| Compound | Symmetry | Case | Functional | Volume [Å³ per atom] |
|---|---|---|---|---|
| Ba2ZrGeO6 | P4/mmm | P4/mmm-type order, 67% pairs of dissimilar atoms | r²SCAN | 13.4 |
| Co-Pt compound Co2Pt3 | R-3m | - | r²SCAN | 13.9 |